Calculated properties

- Si5Ge6C (space group Pm, monoclinic), at 6 GPa: DFT (PBEsol) computed bandgap energy 0.00 eV